{"compound": "reaction Rh(Me-amd)(CO)2* → Rh(CO)2* + Me-amd* on Rh(111) precovered with 23.5 B per nm²", "system": "1.57 nm² cell, Me-amd: N,N'-dimethylacetamidinate", "method": "RPBE//rev-vdW-DF2", "remark": "the surface itself rearranges; an adsorbed state may be short-lived; the layer has a lower arrangement that the search missed; the search may have missed a lower arrangement of the layer; DFT didn't follow the whole path; the top lies below the separated reactants or products", "activation barrier from the adsorbed reactant [eV]": -0.07}
{"compound": "elementary step MoO2Cl2* → MoOCl2* + O* on NH-covered Mo(321) with 12.6 preadsorbed NH per nm²", "system": "A = 1.11 nm²", "method": "rev-vdW-DF2", "remark": "this method missed its lab check on clean surfaces' barriers; a bond is so stretched that an adsorbate may be little more than its pieces; it may split as it lands; the barrier may be far too high, as the path may not begin at the reactant's lowest pose; the layer rearranges into a higher form than its reference, and a lower one may exist; the barrier may be far too high, as the top wasn't joined to the reactant; no saddle, as the path falls straight to the products", "energy of the proposed path's top above the adsorbed reactant [eV]": 0.69}
{"compound": "SiHCl3* → SiCl3* + H* on Co/Si-terminated CoSi(100) with 4.3 preadsorbed PF3 per nm²", "system": "A = 1.17 nm²", "method": "harmonic transition-state theory on rev-vdW-DF2", "remark": "this method missed its lab check on clean surfaces' barriers; may be too fast, as any rise to the separated fragments isn't counted", "log10 of the reaction probability per collision from the gas (300 °C, if the layer doesn't block it)": -0.5}
{"compound": "bixbyite Y2O3", "system": "Sb diffusing interstitially, path: the lowest for long-range travel, charge -1", "method": "DFT (r2SCAN)", "remark": "a rival form or path lies close; not checked against measurements", "migration volume (positive if pressure raises the barrier) [Å³]": -1.9, "slope of the migration barrier with tensile biaxial strain in the (001) plane (minimum over orientations) [meV/%]": -128, "slope of the migration barrier with tensile biaxial strain in the (001) plane (maximum over orientations) [meV/%]": 212, "slope of the migration barrier with tensile strain under uniaxial stress along [110] (minimum over orientations) [meV/%]": -136, "slope of the migration barrier with tensile strain under uniaxial stress along [110] (maximum over orientations) [meV/%]": 172}
{"compound": "amorphous Ga-Zn mixed oxide with a molar Ga-to-Zn ratio of 1:2", "system": "O atom (neighbours Ga at 1.81 Å (which has 4 O), Zn at 1.90 Å (4 O), Zn at 1.93 Å (4 O); 3.19 Å from the defect) at an O vacancy holding one H (charge 0; as H on metal; the missing O was bonded to 2 Ga and 1 Zn; nearest metals Ga at 1.7 Å, Ga at 2.0 Å, Zn at 2.1 Å, Zn at 2.5 Å and Zn at 3.4 Å)", "method": "HSE06 on r2SCAN geometries", "remark": "not checked against measurements; a learned potential made the glass; this form is never the stable one in HSE06", "isotropic ¹⁷O hyperfine coupling [MHz]": -70.9, "principal ¹⁷O hyperfine value (smallest in size) [MHz]": -61.8, "principal ¹⁷O hyperfine value (middle in size) [MHz]": -62.0, "principal ¹⁷O hyperfine value (largest in size) [MHz]": -88.8}
{"compound": "amorphous In-Ga oxide (In:Ga = 3:1)", "system": "In atom (bonded to 5 O; 2.76 Å from the defect) at interstitial H (charge -1; as H on metal; nearest metals In at 1.8 Å, In at 2.1 Å, In at 2.8 Å, In at 2.9 Å and In at 3.5 Å)", "method": "DFT (r2SCAN)", "remark": "such values missed their lab check, which had only other elements; a learned potential made the glass; usually not the lowest form at this charge", "quadrupole coupling C_Q of ¹¹⁵In [MHz]": -220, "field-gradient asymmetry η": 0.59}
{"compound": "tetragonal PbTiO3", "space_group": "P4mm", "system": "Ni_Ti center", "method": "DD-RSH-CAM", "remark": "a lower state may be missing; this method missed its lab check on levels", "emission width at 300 K (hole capture at charge -3) [eV]": 0.64}
{"compound": "non-crystalline In–Ga–Zn oxide with [In]:[Ga]:[Zn] = 2:1:2", "system": "O atom (bonded to 2 In, 1 Ga and 1 Zn; 3.07 Å from the defect) at interstitial H (charge -1; as a hydroxyl; nearest metals In at 2.7 Å, Zn at 2.7 Å, Zn at 2.7 Å, Ga at 2.9 Å and Zn at 3.0 Å)", "method": "DFT (r2SCAN)", "remark": "such values missed their lab check; a learned potential made the glass; metals trap two of the electrons, and in HSE06 such forms are almost never as stable as charge +1; includes a lasting rearrangement of the glass; the sign means little, as η is near 1", "quadrupole coupling C_Q of ¹⁷O [MHz]": -3.35, "field-gradient asymmetry η": 0.94}